Formula, Space group, System, Method, Remark, Result
polar orthorhombic (Pca21) HfO2 with La on 6.25% of the cation sites and Nb on 6.25% of the cation sites, -, "(001) film at +2% biaxial strain, one quasi-random Hf28La2Nb2O64 cell", r2SCAN+rVV10, not checked against measurements, lattice constant a 5.362 Å; lattice constant b 5.160 Å; lattice constant c 5.024 Å
gaseous Ni(CO)⁻, -, "doublet, anion of: carbonylnickel", ωB97X-D3(BJ), -, Hirshfeld charge on the Ni atom -0.65 e; Hirshfeld charge on the carbonyl ligand -0.34 e; Hirshfeld spin population on the Ni atom 1.00; Hirshfeld spin population on the carbonyl ligand 0.00
rock-salt MgO with 2 Be for Mg in 16 formula units, -, "one quasi-random cell, stress-free, space group Cm", r2SCAN+rVV10, not checked against measurements, share of O in the valence band edge 0.97; share of O in the conduction band edge 0.50; share of Mg in the conduction band edge 0.39; share of Be in the conduction band edge 0.11
a-GaZnO (Ga:Zn = 2:1), -, "O atom (neighbours Zn at 1.88 Å (which has 4 O), Zn at 1.91 Å (4 O), Zn at 1.95 Å (5 O); 2.32 Å from the defect) at an O vacancy (charge 0; the missing O was bonded to 2 Ga and 2 Zn; nearest metals Ga at 1.4 Å, Ga at 1.6 Å, Zn at 2.1 Å, Zn at 2.6 Å and Ga at 3.4 Å)", r2SCAN, such values missed their lab check; a learned potential made the glass, quadrupole coupling C_Q of ¹⁷O 5.13 MHz; field-gradient asymmetry η 0.41
free-standing 2H-WSe2 monolayer with an adsorbed Sc atom, -, -, r2SCAN+rVV10, the same atoms are lower as another defect; such values missed their lab check, transition level above valence band (+1/0) 1.02 eV; transition level below conduction band (+1/0) 0.69 eV; transition level relative to the vacuum level (+1/0) -4.33 eV
"GaN(0001), with three Cl for every four top Ga atoms", -, "reaction Ga* + Cl* + Hacac(g) → Ga(acac)* + HCl(g) at a top Ga atom (originally bonded to 3 N and 2 Cl), 1.05 nm² cell", ωB97M-V//r2SCAN+rVV10, not checked against measurements; the polar slab has an unscreened field, reaction energy of the ligand's uptake -0.36 eV
amorphous InGaZnO4, -, "Zn atom (neighbours O at 1.91, 1.93, 1.96 and 2.00 Å; nearest metal Zn at 2.96 Å; 6.22 Å from the defect) at interstitial H (charge 0; as H on metal; nearest metals Zn at 1.6 Å, In at 2.0 Å, Zn at 2.5 Å, Zn at 2.7 Å and Ga at 3.0 Å)", HSE06 on r2SCAN geometries, a learned potential made the glass; the structure isn't a minimum in HSE06; the isotropic part lacks core polarization; this form is never the stable one in HSE06, isotropic ⁶⁷Zn hyperfine coupling -0.9 MHz; principal ⁶⁷Zn hyperfine value (smallest in size) -0.7 MHz; principal ⁶⁷Zn hyperfine value (middle in size) -0.9 MHz; principal ⁶⁷Zn hyperfine value (largest in size) -1.1 MHz
gas-phase oxidative-addition pathway from Co(CO)2(NO) + HI to CoHI(CO)2(NO), -, -, collision-limit rate theory on PBE0-D3(BJ)//ωB97X-D3(BJ), "the same calculation in ωB97M-V missed its lab check on rates; no saddle was found, and the real rate may be far lower; spin-contaminated; one step's saddle wasn't found in DFT; may be far slower at low pressure; the path may end in a higher isomer of the product", "log10 of an upper bound on the rate constant in cm³ molecule⁻¹ s⁻¹ (100 °C, high-pressure limit) -9.6; log10 of an upper bound on the rate constant in cm³ molecule⁻¹ s⁻¹ (200 °C, high-pressure limit) -9.5; log10 of an upper bound on the rate constant in cm³ molecule⁻¹ s⁻¹ (300 °C, high-pressure limit) -9.6; log10 of an upper bound on the rate constant in cm³ molecule⁻¹ s⁻¹ (400 °C, high-pressure limit) -9.8"
α-cristobalite SiO2(101) slab with single (Q3) silanols at a coverage of 4.9 nm⁻², -, "Al atom (bonded to 3 C, and to O of the surface) of intact adsorbed Al2Me6, surface coverage 0.61 nm⁻²", r2SCAN+rVV10, "partly dissociated, with a bond stretched by over 18%", shortest bond length Al-C 1.96 Å; longest bond length Al-C 2.01 Å; bond length Al-O (to the surface) 1.96 Å; height above the adsorbate-free surface's top heavy atom 1.6 Å
InF3(01-12) facet, -, "reaction In* + 3 F* + 2 Sn(acac)2(g) → In vacancy + InF(acac)2(g) + 2 SnF(acac)(g) at a top In atom (originally bonded to 6 F), 1.17 nm² surface cell", ωB97M-V//r2SCAN+rVV10, r2SCAN+rVV10 missed its lab check on which materials etch, overall reaction energy per atom removed 3.17 eV
aqueous oxidation of the Si-Si bond of Si(SiH3)(CH3)(OH)-SiH3 (a cluster model of silicon with carbon) by H2O2, -, "3 additional explicit water molecules, 1 M etchant, stepwise oxidation", ωB97M-V/SMD//B3LYP-D4, this method missed its lab check; the change with temperature is unreliable, "Gibbs energy barrier at 80 °C (largest rise from the reactants or any minimum reached first) 130.6 kJ/mol; log10 of the Eyring rate per bond in s⁻¹ (80 °C, 1 mol/L of etchant) -6.5"
Y3Rh3Ga8, Immm, "r2SCAN structure, axes a < b < c", PBEsol, -, ballistic conductance per area (across the (111) plane) 0.385 ×10¹⁵ S/m²
Al(C2H5)3* + ScBr3* → Al(C2H5)3Br* + ScBr2* on Al3Sc(111) (Al/Sc termination), -, -, r2SCAN+rVV10//rev-vdW-DF2, this method puts whole depositions too far uphill, reaction energy (each species adsorbed separately) 1.17 eV
silicon dangling bond with two O back-bonds and one Si back-bond near the SiO2/Si(001) interface (model no. 2), -, "0.9 Å into the amorphous SiO2 from interface 1, total charge 0, reaction: Si• + H2 → Si-H + H", RPBE, one path at one site in one model; the same calculation in HSE06 missed its lab check, forward barrier 1.04 eV
clean (10-10) surface of AlN, -, "reaction NH3(g) → NH2* + H* (dissociative adsorption; NH2 goes to the Al atom and H to the N atom) at two bonded surface atoms (bare Al and bare N), 1.23 nm² surface cell", rev-vdW-DF2//r2SCAN+rVV10, not checked against measurements, adsorption energy before reaction (negative if bound) -1.82 eV; reaction energy (from the separated reactants to the product) -2.33 eV
CNH2* on Si-terminated NbSi2(10-12), -, -, rev-vdW-DF2, the surface itself rearranges, shortest bond from adsorbate C to surface Si 1.83 Å; shortest bond from adsorbate C to surface Nb 2.19 Å; shortest bond from adsorbate N to surface Nb 2.36 Å; C-N bond length within the adsorbate 1.40 Å; N-H bond length within the adsorbate 1.02 Å